Calculated properties

RPBE on r²SCAN geometries predicts that Fe substituting for Mo in Mo$_{2}$C (Pbcn, no. 60) (remark: not checked against measurements) has a heat of solution of iron (references: bulk Fe and bulk Mo) of 0.84 eV.

DFT-r2SCAN gives H-free amorphous silicon oxycarbide (9% C) with one extra Rh atom (charge +2, Fermi level at mid-gap, mean over cells' lowest sites) (remark: not checked against measurements; the glass is a bond-switching model) an incorporation energy with respect to bulk Rh of 5.66 eV and a solution energy (atomic Rh reference) of 0.25 eV.